crystal; case; method; remark; result
amorphous indium zinc oxide with an atomic In:Zn ratio of 5:1; "O atom (bonded to 2 In and 1 Zn; to 3 In and 1 Zn without the defect; 3.43 Å from the defect) at an O vacancy holding one H (charge -1; as H on metal; the missing O was bonded to 4 In; nearest metals In at 2.0 Å, In at 2.2 Å, In at 2.3 Å, In at 2.4 Å and Zn at 3.3 Å)"; LAK on r2SCAN geometries; "such values missed their lab check; a learned potential made the glass; it may ionize in a larger cell; metals trap two of the electrons, and in HSE06 such forms are almost never as stable as charge +1"; C_Q(¹⁷O) 4.03 MHz
amorphous In-Ga-Zn oxide (In:Ga:Zn = 3:2:1); O atom (bonded to 2 In, 1 Ga and 1 Zn at 1.90 to 2.23 Å), defect-free, quenched sample 8; r2SCAN with semicore states; "such values missed their lab check; a learned potential made the glass"; C_Q(¹⁷O) 1.80 MHz
amorphous mixed oxide of indium, gallium and zinc in the atomic proportions 2:3:1; "O atom (bonded to 2 In and 1 Ga; 2.80 Å from the defect) at an O vacancy holding one H (charge +1; as H on metal; the missing O was bonded to 1 In, 1 Ga and 2 Zn; nearest metals Zn at 1.9 Å, Zn at 2.0 Å, Ga at 2.1 Å, In at 2.4 Å and In at 3.3 Å)"; HSE06 on r2SCAN geometries; "such values missed their lab check; a learned potential made the glass"; C_Q(¹⁷O) 6.24 MHz
amorphous gallium zinc oxide with an atomic Ga:Zn ratio of 1:5; "O atom (bonded to 4 Zn; 3.84 Å from the defect) at interstitial H (charge -1; as a hydroxyl; nearest metals Ga at 2.4 Å, Zn at 2.4 Å, Zn at 2.8 Å, Zn at 3.0 Å and Zn at 3.1 Å)"; DFT-r2SCAN; "such values missed their lab check; a learned potential made the glass; metals trap two of the electrons, and in HSE06 such forms are almost never as stable as charge +1; includes a lasting rearrangement of the glass"; "C_Q(¹⁷O) -1.89 MHz; electric-field-gradient (EFG) asymmetry η 0.43"
amorphous indium gallium oxide with an atomic In:Ga ratio of 1:5; "O atom (bonded to 1 In and 2 Ga; 3.04 Å from the defect) at interstitial H (charge +1; as a hydroxyl; nearest metals Ga at 2.5 Å, Ga at 2.6 Å, In at 2.8 Å, Ga at 2.8 Å and In at 2.9 Å)"; LAK on r2SCAN geometries; "such values missed their lab check; a learned potential made the glass"; C_Q(¹⁷O) 4.18 MHz
amorphous indium zinc oxide with an atomic In:Zn ratio of 1:2; "O atom (bonded to 2 In and 3 Zn; 3.29 Å from the defect) at interstitial H (charge -1; as H on metal; nearest metals In at 1.9 Å, In at 2.0 Å, Zn at 2.8 Å, In at 2.9 Å and Zn at 3.1 Å)"; HSE06 on r2SCAN geometries; "such values missed their lab check; a learned potential made the glass; usually not the lowest form at this charge"; C_Q(¹⁷O) -2.96 MHz
amorphous Ga-Zn oxide (Ga:Zn = 5:1); "O atom (bonded to 3 Ga; 2.99 Å from the defect) at an O vacancy holding two H (charge +2; as one H on metal and a hydroxyl; the missing O was bonded to 3 Ga; nearest metals Ga at 1.8 Å, Ga at 1.8 Å, Ga at 2.5 Å, Ga at 3.3 Å and Ga at 3.4 Å)"; DFT-r2SCAN; "such values missed their lab check; a learned potential made the glass"; "C_Q(¹⁷O) 6.18 MHz; electric-field-gradient (EFG) asymmetry η 0.47"
amorphous mixed oxide of indium, gallium and zinc in the atomic proportions 2:1:3; "O atom (bonded to 2 In and 2 Zn; 3.43 Å from the defect) at an O vacancy (charge 0; the missing O was bonded to 3 In and 1 Zn; nearest metals Zn at 1.9 Å, In at 1.9 Å, In at 2.1 Å, In at 2.3 Å and Ga at 3.3 Å)"; LAK on r2SCAN geometries; "such values missed their lab check; a learned potential made the glass"; C_Q(¹⁷O) 3.49 MHz
amorphous indium zinc oxide with an atomic In:Zn ratio of 1:5; "O atom (bonded to 4 Zn; 2.88 Å from the defect) at an O vacancy with one H 4.0 Å away (charge -1; as H on metal; the missing O was bonded to 4 Zn; the metals nearest to the vacant site are In at 1.9 Å, Zn at 2.0 Å, Zn at 2.0 Å, Zn at 2.0 Å and In at 3.2 Å)"; HSE06 on r2SCAN geometries; "such values missed their lab check; a learned potential made the glass; it may ionize in a larger cell; metals trap two of the electrons, and in HSE06 such forms are almost never as stable as charge +1"; C_Q(¹⁷O) -1.67 MHz
amorphous gallium zinc oxide with an atomic Ga:Zn ratio of 1:2; "O atom (bonded to 3 Zn; 3.10 Å from the defect) at an O vacancy (charge 0; the missing O was bonded to 1 Ga and 3 Zn; nearest metals Zn at 1.4 Å, Zn at 1.8 Å, Zn at 1.8 Å, Ga at 3.2 Å and Zn at 3.2 Å)"; LAK on r2SCAN geometries; "such values missed their lab check; a learned potential made the glass; includes a lasting rearrangement of the glass"; C_Q(¹⁷O) 4.43 MHz
amorphous indium zinc oxide with an atomic In:Zn ratio of 2:1; "O atom (bonded to 4 In; 2.56 Å from the defect) at an O vacancy holding two H (charge +2; as one H on metal and a hydroxyl; the missing O was bonded to 4 In; nearest metals In at 1.9 Å, In at 2.0 Å, In at 2.4 Å, In at 2.6 Å and In at 3.3 Å)"; HSE06 on r2SCAN geometries; "such values missed their lab check; a learned potential made the glass; includes a lasting rearrangement of the glass"; C_Q(¹⁷O) 1.86 MHz
amorphous indium zinc oxide with an atomic In:Zn ratio of 1:3; O atom (bonded to 1 In and 3 Zn at 1.94 to 2.16 Å), quenched sample no. 6, free of defects; r2SCAN with semicore states; "such values missed their lab check; a learned potential made the glass"; C_Q(¹⁷O) -1.52 MHz
amorphous mixed oxide of indium, gallium and zinc in the atomic proportions 1:4:1; "O atom (bonded to 2 In, 1 Ga and 1 Zn; 3.23 Å from the defect) at interstitial H (charge -1; as a hydroxyl; nearest metals Ga at 2.2 Å, Ga at 2.7 Å, Ga at 2.7 Å, Ga at 2.8 Å and In at 3.0 Å)"; LAK on r2SCAN geometries; "such values missed their lab check; a learned potential made the glass; metals trap two of the electrons, and in HSE06 such forms are almost never as stable as charge +1; includes a lasting rearrangement of the glass"; C_Q(¹⁷O) -2.79 MHz
amorphous indium gallium oxide with an atomic In:Ga ratio of 1:2; "O atom (bonded to 1 In and 3 Ga; 3.15 Å from the defect) at an O vacancy with one H 3.6 Å away (charge -1; as H on metal; the missing O was bonded to 1 In and 2 Ga; the metals nearest to the vacant site are In at 1.5 Å, Ga at 1.7 Å, In at 2.5 Å, Ga at 3.0 Å and Ga at 3.3 Å)"; HSE06 on r2SCAN geometries; "such values missed their lab check; a learned potential made the glass; metals trap two of the electrons, and in HSE06 such forms are almost never as stable as charge +1"; C_Q(¹⁷O) -1.13 MHz
amorphous indium gallium oxide with an atomic In:Ga ratio of 2:1; "O atom (bonded to 3 In and 1 Ga; 3.41 Å from the defect) at an O vacancy (charge 0; the missing O was bonded to 3 In; nearest metals In at 1.7 Å, In at 2.0 Å, In at 2.2 Å, In at 3.2 Å and In at 3.3 Å)"; HSE06 on r2SCAN geometries; "such values missed their lab check; a learned potential made the glass"; C_Q(¹⁷O) 2.32 MHz
amorphous form of In2O3; "O atom (bonded to 3 In; 2.65 Å from the defect) at an O vacancy with one H 2.5 Å away (charge -1; as H on metal; the missing O was bonded to 3 In; the metals nearest to the vacant site are In at 1.7 Å, In at 2.0 Å, In at 2.5 Å, In at 3.3 Å and In at 4.0 Å)"; LAK on r2SCAN geometries; "such values missed their lab check; a learned potential made the glass; it may ionize in a larger cell; metals trap two of the electrons, and in HSE06 such forms are almost never as stable as charge +1"; C_Q(¹⁷O) 4.87 MHz
amorphous mixed oxide of indium, gallium and zinc in the atomic proportions 3:1:1; O atom (bonded to 3 In and 1 Zn at 2.02 to 2.41 Å), quenched sample no. 7, free of defects; LAK on r2SCAN geometries; "such values missed their lab check; a learned potential made the glass"; C_Q(¹⁷O) 2.03 MHz
amorphous mixed oxide of indium, gallium and zinc in the atomic proportions 1:3:6; "O atom (bonded to 1 Ga and 3 Zn; 3.99 Å from the defect) at interstitial H (charge -1; as a hydroxyl; nearest metals Zn at 2.4 Å, Ga at 2.4 Å, Zn at 2.5 Å, Zn at 2.6 Å and Ga at 2.6 Å)"; LAK on r2SCAN geometries; "such values missed their lab check; a learned potential made the glass; metals trap two of the electrons, and in HSE06 such forms are almost never as stable as charge +1; includes a lasting rearrangement of the glass"; C_Q(¹⁷O) 2.21 MHz
amorphous In-Ga-Zn oxide (In:Ga:Zn = 4:1:1); "O atom (bonded to 3 In and 1 Zn; 2.60 Å from the defect) at an O vacancy with one H 3.6 Å away (charge -1; as H on metal; the missing O was bonded to 2 In, 1 Ga and 1 Zn; the metals nearest to the vacant site are Zn at 1.8 Å, In at 1.8 Å, Zn at 2.5 Å, In at 2.7 Å and In at 3.5 Å)"; DFT-r2SCAN; "such values missed their lab check; a learned potential made the glass; it may ionize in a larger cell; metals trap two of the electrons, and in HSE06 such forms are almost never as stable as charge +1"; "C_Q(¹⁷O) -3.22 MHz; electric-field-gradient (EFG) asymmetry η 0.62"
amorphous indium gallium oxide with an atomic In:Ga ratio of 3:1; "O atom (bonded to 4 In; 3.51 Å from the defect) at an O vacancy (charge 0; the missing O was bonded to 2 In and 2 Ga; nearest metals Ga at 1.5 Å, Ga at 1.7 Å, In at 2.5 Å, In at 2.7 Å and In at 3.6 Å)"; LAK on r2SCAN geometries; "such values missed their lab check; a learned potential made the glass"; C_Q(¹⁷O) -1.53 MHz
amorphous mixed oxide of indium, gallium and zinc in the atomic proportions 5:1:6; "O atom (bonded to 1 In and 3 Zn; 2.91 Å from the defect) at an O vacancy holding one H (charge -1; as H on metal; the missing O was bonded to 1 In and 2 Zn; nearest metals Zn at 1.9 Å, Zn at 2.0 Å, In at 2.4 Å, In at 2.7 Å and Zn at 2.8 Å)"; LAK on r2SCAN geometries; "such values missed their lab check; a learned potential made the glass; metals trap two of the electrons, and in HSE06 such forms are almost never as stable as charge +1"; C_Q(¹⁷O) 1.01 MHz
amorphous In-Ga-Zn oxide (In:Ga:Zn = 2:1:2); "O atom (bonded to 2 Ga and 1 Zn; 3.00 Å from the defect) at an O vacancy (charge +2; the missing O was bonded to 2 In, 1 Ga and 1 Zn; nearest metals Zn at 2.0 Å, Ga at 2.5 Å, In at 2.6 Å, In at 2.7 Å and Ga at 2.8 Å)"; HSE06 on r2SCAN geometries; "such values missed their lab check; a learned potential made the glass"; C_Q(¹⁷O) 5.64 MHz
amorphous form of InGaZnO4; "O atom (bonded to 1 Ga and 3 Zn; 3.96 Å from the defect) at an O vacancy with one H 3.5 Å away (charge -1; as H on metal; the missing O was bonded to 3 In and 1 Ga; the metals nearest to the vacant site are In at 1.6 Å, In at 1.8 Å, In at 2.2 Å, Zn at 3.5 Å and Ga at 3.6 Å)"; DFT-r2SCAN; "such values missed their lab check; a learned potential made the glass; metals trap two of the electrons, and in HSE06 such forms are almost never as stable as charge +1"; "C_Q(¹⁷O) 1.06 MHz; electric-field-gradient (EFG) asymmetry η 0.68"
amorphous mixed oxide of indium, gallium and zinc in the atomic proportions 10:1:1; O atom (bonded to 4 In at 2.10 to 2.28 Å), quenched sample no. 7, free of defects; LAK on r2SCAN geometries; "such values missed their lab check; a learned potential made the glass"; C_Q(¹⁷O) 1.46 MHz